compound; symmetry; system; theory; remark; result
tetragonal ordered WVGe1.5Si2.5; P4mm; -; DFT (PBEsol); -; V/N 13.5 Å3/atom
ZrCuSn; P63mc; -; HSE06 hybrid DFT; doubtful: it includes the strain energy of another functional's geometry; heat of formation -0.47 eV/atom
tetragonal BeMg3O4; I-42m; -; MS-PBEl; -; heat of formation -2.56 eV/atom
tetragonal ordered In2.5Ga0.5S4; I-4; -1% uniaxial deformation along [110]; r2SCAN meta-GGA; -; frequency of the lowest Γ-point optical mode (negative values denote imaginary frequencies) 23.82 cm⁻¹